Calculated properties

Task: estimate the mBEEF result for Ba4MgS5 (R-3m).
Answer: m_e* 0.52 m0

Task: estimate the HLE16 result for Na2Al2OSe3 (C2).
Answer: m_e* 0.40 m0

Q: What does r2SCAN meta-GGA give for CsRbHfCl6 (F-43m) (remark: doubtful)?
A: The m_e* is 2.01 m0.

Task: estimate the r2SCAN meta-GGA result for Cs2SeF2Br4 (I4/mmm).
Answer: m_e* 0.67 m0

Q: What does r2SCAN meta-GGA give for SrZnAl2O5 (C2)?
A: The m_e* is 0.39 m0.

Q: What does DFT (PBEsol) give for MgSc2HfO6 (R3) (remark: doubtful)?
A: The m_e* is 2.12 m0.

Q: What does TASK give for ScTaN2O (Fmm2)?
A: The m_e* is 0.79 m0.

Task: estimate the DFT (PBEsol) result for Ba3GeS2O3 (R3m).
Answer: m_e* 0.42 m0

Task: estimate the AK13 result for BeZnCdTe3 (Cc) (remark: doubtful).
Answer: m_e* 0.32 m0

Task: estimate the r2SCAN meta-GGA result for ordered BeZn1.5Cd0.5Se1.5S0.5Te (P1).
Answer: m_e* 0.17 m0

Q: What does DFT-LDA give for Sr2MgP2 (Cmc21)?
A: The m_e* is 0.37 m0.

Task: estimate the rVV10+SOC result for YGeTe3 (P-31m) (remark: doubtful: the gap is so narrow that the bands may be inverted).
Answer: m_e* 0.37 m0

Task: estimate the r2SCAN meta-GGA result for Na3TeO3F3 (R3).
Answer: m_e* 0.69 m0

Q: What does DFT-LDA give for La2AlSbTe6 (Cm) (remark: doubtful)?
A: The m_e* is 0.42 m0.

Q: What does r2SCAN+D3(BJ) give for KNa2Sc3Se6 (Cm) (remark: doubtful)?
A: The m_e* is 0.86 m0.

Q: What does DFT (PBEsol) give for GeCdZn5Se7 (R3m)?
A: The m_e* is 0.16 m0.

Q: What does optB88-vdW give for Hf3SeS5 (R3)?
A: The m_e* is 0.58 m0.

Q: What does DFT (PBEsol) give for LuWN3 (R3c)?
A: The m_e* is 0.52 m0.

Q: What does GLLB-SC give for MgTiRhTl (F-43m)?
A: The m_e* is 1.01 m0.

Q: What does r2SCAN meta-GGA give for ordered Au2ZrSe1.5S1.5 (Cm)?
A: The m_e* is 0.71 m0.

Q: What does mBJ give for ordered Ga2S2Te0.5Se0.5 (Imm2)?
A: The m_e* is 0.57 m0.

Task: estimate the DFT (PBEsol) result for Ag3AuSe2 (R32).
Answer: m_e* 0.34 m0

Task: estimate the HSE06 hybrid DFT result for GaAl2BAs4 (P3m1).
Answer: m_e* 0.14 m0

Task: estimate the MN15-L result for KRbS (P42/mmc).
Answer: m_e* 0.40 m0